trigonal YScCu₂Sn₂ (P3m1, No. 156)
functional: DFT-r2SCAN
reflectivity at 450 nm: 46 %
reflectivity at 550 nm: 54 %
reflectivity at 633 nm: 58 %
reflectivity at 650 nm: 59 %

tyrrellite (CuCo₂Se₄)
functional: DFT-r2SCAN
reflectivity at 450 nm: 41 %
reflectivity at 550 nm: 47 %
reflectivity at 633 nm: 45 %
reflectivity at 650 nm: 45 %

Ca2RhSi3 (Fmmm)
functional: DFT-r2SCAN
reflectivity at 450 nm: 37 %
reflectivity at 550 nm: 44 %
reflectivity at 633 nm: 47 %
reflectivity at 650 nm: 47 %

trigonal Y₃ScAl₈ (P3m1, No. 156)
functional: DFT-r2SCAN
reflectivity at 450 nm: 56 %
reflectivity at 550 nm: 56 %
reflectivity at 633 nm: 57 %
reflectivity at 650 nm: 56 %

tetragonal Sr₂Ag₆P₅ (I4/mmm, No. 139)
functional: DFT-r2SCAN
reflectivity at 450 nm: 37 %
reflectivity at 550 nm: 35 %
reflectivity at 633 nm: 32 %
reflectivity at 650 nm: 32 %

AuSbAs (P213)
functional: DFT-r2SCAN
reflectivity at 450 nm: 59 %
reflectivity at 550 nm: 60 %
reflectivity at 633 nm: 60 %
reflectivity at 650 nm: 59 %

orthorhombic Cs₄NaAu₃ (Pmm2, No. 25)
functional: DFT-r2SCAN
reflectivity at 450 nm: 21 %
reflectivity at 550 nm: 25 %
reflectivity at 633 nm: 25 %
reflectivity at 650 nm: 26 %

cubic MnPd₆Cu (Fm-3m, No. 225)
functional: DFT-r2SCAN
reflectivity at 450 nm: 63 %
reflectivity at 550 nm: 62 %
reflectivity at 633 nm: 65 %
reflectivity at 650 nm: 65 %

orthorhombic Ca₃Pt₂Sn₇ (Cmmm, No. 65)
functional: DFT-r2SCAN
reflectivity at 450 nm: 50 %
reflectivity at 550 nm: 53 %
reflectivity at 633 nm: 59 %
reflectivity at 650 nm: 60 %

tetragonal ScCmO₄ (P4/mmm, No. 123)
functional: DFT-r2SCAN
reflectivity at 450 nm: 17 %
reflectivity at 550 nm: 23 %
reflectivity at 633 nm: 26 %
reflectivity at 650 nm: 27 %

cubic barium bismuth oxide (Fm-3m, No. 225)
functional: DFT-r2SCAN
reflectivity at 450 nm: 12 %
reflectivity at 550 nm: 6 %
reflectivity at 633 nm: 20 %
reflectivity at 650 nm: 25 %

rhombohedral YRh₃H₆ (R32, No. 155)
functional: DFT-r2SCAN
reflectivity at 450 nm: 26 %
reflectivity at 550 nm: 49 %
reflectivity at 633 nm: 49 %
reflectivity at 650 nm: 49 %

NbZn13 (C2/m)
functional: DFT-r2SCAN
reflectivity at 450 nm: 62 %
reflectivity at 550 nm: 61 %
reflectivity at 633 nm: 63 %
reflectivity at 650 nm: 64 %

tetragonal Pd₁₂Cu₃Au (P4/mmm, No. 123)
functional: DFT-r2SCAN
reflectivity at 450 nm: 64 %
reflectivity at 550 nm: 67 %
reflectivity at 633 nm: 69 %
reflectivity at 650 nm: 69 %

tetragonal La₆CoIrIn₂ (I4/mmm, No. 139)
functional: DFT-r2SCAN
reflectivity at 450 nm: 45 %
reflectivity at 550 nm: 55 %
reflectivity at 633 nm: 54 %
reflectivity at 650 nm: 54 %

BaLaCu10 (Pmmm)
functional: DFT-r2SCAN
reflectivity at 450 nm: 48 %
reflectivity at 550 nm: 51 %
reflectivity at 633 nm: 60 %
reflectivity at 650 nm: 63 %